According to DFT (r2SCAN), Al solute atom in the Σ7 (321)/[-111] symmetric tilt GB in face-centred cubic Cu (solute concentration at the boundary of 1 atom/0.96 nm²) (remark: not checked against measurements) has a surface segregation energy from a substitutional site in bulk Cu, solute at its most stable site on either fracture surface (negative if bound) of -0.13 eV.